According to PBEsol, LiLuC2O6 in R-3 (+2.4% uniaxial strain along [0001]) has a softest optical mode frequency at q = 0 (negative if unstable) of 86.07 cm^-1, a one-third of the trace of the high-frequency dielectric tensor of 3.034, a polarization-averaged long-wavelength refractive index of 1.742 and an optical anisotropy Δn (n_e − n_o) of -0.233. At the HSE06 level, trigonal YHf2N3 in P-3m1 shows a softest optical mode frequency at q = 0 (negative if unstable) of 104.4 cm^-1. According to r2SCAN, cubic CaAlF6 in Fm-3m (+1.5% [111] uniaxial strain, lateral dimensions fixed) has a softest optical mode frequency at q = 0 (negative if unstable) of 49.55 cm^-1. According to PBEsol, hexagonal CuAl6Si2 in P-62m has a B_0 of 95 GPa. According to r2SCAN, monoclinic Sc2TiPd3 in P2/m has a mean atomic volume of 17.3 Å³/atom. According to SevenNet-0 (machine-learned potential), monoclinic InAl2NAs2 in Cm (remark: doubtful: it relaxed to a cell whose proportions differ from the given one's by over 8%) has a softest optical mode frequency at q = 0 (negative if unstable) of 52.71 cm^-1. According to PBEsol, tetragonal Ti2Au2CuZnAl2 in P-4m2 has a DOS within ~0.2 eV of E_F of 0.687 states/eV per atom. According to Stillinger-Weber (force field), monoclinic Cd3Zn2Se4Te in Cm (pressurized to 2 GPa) has a mean atomic volume of 25.9 Å³/atom. At the PBEsol level, orthorhombic Ta2RuCu in Cmmm shows a DOS within ~0.2 eV of E_F of 0.720 states/eV per atom, an average electron speed at the Fermi level of 4.848 10⁵ m/s, an isotropic shear modulus μ (Hill approximation) of 74.68 GPa, a polycrystalline Young's modulus (Hill) of 202.6 GPa, an orientationally averaged unscreened plasma frequency of 5.958 eV and a direction-averaged ρλ of 7.935 10⁻¹⁶ Ω m². At the RS-DDH level, cubic CsO4Cl in F-43m shows a theoretical band gap of 10.03 eV. According to PBEsol, monoclinic In2BNP2 in Cm has a DOS within ~0.2 eV of E_F of 0.064 states/eV per atom. According to PBEsol, rhombohedral K2YTlI6 in R3 has a formation energy from the elements of -1.45 eV atom⁻¹. According to HSE12s, trigonal MgYAu2Zn2 in P-3m1 has a mean atomic volume of 19.3 Å³/atom. At the AFQMC level, tetragonal LiAgB2S4 in I-4 shows a cohesive energy per atom of 4.240 eV atom⁻¹. At the rVV10 level, orthorhombic SiSSe in Ima2 (pressurized to 6 GPa) shows a theoretical band gap of 1.32 eV. According to SevenNet-l3i5 (machine-learned potential), trigonal HfNb3CN3 in P3m1 has an elastic tensor component C44 of 127.9 GPa, an isotropic Poisson ratio (VRH) of 0.309, a longitudinal sound speed in the polycrystalline material of 7.144 km s⁻¹, an aggregate shear-wave velocity V_S of 3.753 km s⁻¹ and a Debye temperature Θ_D from the average sound velocity of 555.2 K.